Computed values

r2SCAN meta-GGA run on Hf₂NiZn₃ (Pmm2) finished: plasma frequency = 4.24 eV, rms Fermi velocity = 3.87 ×10⁵ m/s, resistivity times mean free path = 11.5 ×10⁻¹⁶ Ω m², lowest plasma frequency = 2.96 eV, highest plasma frequency = 5.50 eV, resistivity times mean free path along best axis = 7.25 ×10⁻¹⁶ Ω m²
r2SCAN+rVV10 run on SrCaAgTe₃ (Cmcm) finished: plasma frequency = 2.08 eV, rms Fermi velocity = 3.13 ×10⁵ m/s, resistivity times mean free path = 36.8 ×10⁻¹⁶ Ω m², lowest plasma frequency = 1.71 eV, highest plasma frequency = 2.42 eV, resistivity times mean free path along best axis = 27.3 ×10⁻¹⁶ Ω m²
r2SCAN meta-GGA run on La2Al17 (R-3m) finished: plasma frequency = 5.10 eV, rms Fermi velocity = 6.21 ×10⁵ m/s, resistivity times mean free path = 12.6 ×10⁻¹⁶ Ω m², lowest plasma frequency = 5.02 eV, highest plasma frequency = 5.27 eV, resistivity times mean free path along best axis = 11.5 ×10⁻¹⁶ Ω m²
r2SCAN meta-GGA run on Ca₂ZnSi₃ (Fmmm) finished: plasma frequency = 3.62 eV, rms Fermi velocity = 5.68 ×10⁵ m/s, resistivity times mean free path = 22.5 ×10⁻¹⁶ Ω m², lowest plasma frequency = 2.35 eV, highest plasma frequency = 4.31 eV, resistivity times mean free path along best axis = 16.9 ×10⁻¹⁶ Ω m²